gaseous TaCl(OH)⁺ (triplet, cation of: chloro(hydroxo)tantalum) was studied in ωB97M-V//ωB97X-D3(BJ) (remark: the singlet is spin-contaminated, so the true gap is probably about twice this), where its triplet-to-singlet electronic energy change equals 0.10 eV.
Within ωB97M-V//ωB97X-D3(BJ), gaseous MoCl3Br2⁻ (triplet, anion of: dibromotrichloromolybdenum) (remark: the singlet is spin-contaminated, so the true gap is probably about twice this) is found to have a triplet-to-singlet electronic energy change of 0.48 eV.
gaseous IrOBr2⁻ (triplet, anion of: dibromooxoiridium) was studied in B2GP-PLYP-D3(BJ)//ωB97X-D3(BJ) (remark: the singlet is spin-contaminated, so the true gap is probably about twice this), where its triplet-to-singlet electronic energy change equals 0.20 eV.
Within ωB97M-V//ωB97X-D3(BJ), gaseous MoOCl(NMe2) (name: chloro(dimethylamido)oxomolybdenum) (remark: the singlet is spin-contaminated, so the true gap may differ much; a ground state's spin is unsure) is found to have a triplet-to-singlet electronic energy change of 0.04 eV.
Within r2SCAN-D4//ωB97X-D3(BJ), gaseous W(O)H⁻ (triplet, anion of: hydridooxotungsten) (remark: the singlet is spin-contaminated, so the true gap is probably about twice this) is found to have a triplet-to-singlet electronic energy change of 0.04 eV.
Within PBE0-D3(BJ)//ωB97X-D3(BJ), gaseous RhCp(SMe2) (name: (cyclopentadienyl)(dimethyl sulfide)rhodium) (remark: a ground state's spin is unsure) is found to have a triplet-to-singlet electronic energy change of 0.10 eV.
Within PBE0-D3(BJ)//ωB97X-D3(BJ), gaseous Ru(PhEt) (name: (ethylbenzene)ruthenium) (remark: the singlet is spin-contaminated, so the true gap is probably about twice this) is found to have a triplet-to-singlet electronic energy change of 0.35 eV.
Within ωB97M-V//ωB97X-D3(BJ), gaseous Co(CO)⁻ (triplet, anion of: carbonylcobalt) (remark: the singlet is spin-contaminated, so the true gap is probably about twice this; spin-contaminated) is found to have a triplet-to-singlet electronic energy change of 0.29 eV.